crystal; symmetry; method; result; observed
CsCl-type GdAg; Pm-3m, no. 221; r2SCAN; "density 8.99 g/cm³; cohesive energy 3.71 eV/atom; states at Fermi level 0.57 per eV per atom"; -
Pd2AgGa; Cmcm; r2SCAN; "density 10.67 g/cm³; energy above competing phases 47 meV/atom; cohesive energy 3.91 eV/atom; states at Fermi level 0.28 per eV per atom"; -
KFe2OF5; Immm; r2SCAN+U; "density 3.56 g/cm³; energy above competing phases 51 meV/atom"; -
Mg2TcO4; Imm2, no. 44; PBE; "density 4.50 g/cm³; energy above competing phases 15 meV/atom; cohesive energy 5.35 eV/atom"; -
MgFe4Al8; I4/mmm, no. 139; r2SCAN; "density 4.13 g/cm³; cohesive energy 4.00 eV/atom; states at Fermi level 0.425 per eV per atom"; -
ThCo5; P6/mmm; PBE; "density 10.29 g/cm³; energy above competing phases 11 meV/atom; cohesive energy 5.37 eV/atom; states at Fermi level 1.40 per eV per atom"; -
Zr5SnSb3; Cmcm, no. 63; r2SCAN+rVV10; "density 7.87 g/cm³; energy above competing phases -1 meV/atom; cohesive energy 5.43 eV/atom; states at Fermi level 0.59 per eV per atom"; -
rutile OsO2; -; PBE; "density 11.32 g/cm³; energy above competing phases 2 meV/atom; cohesive energy 5.78 eV/atom; states at Fermi level 0.47 per eV per atom"; density 11.4 g/cm³ (tetragonal, 298 K), cohesive energy 5.47 eV per atom (heats of formation)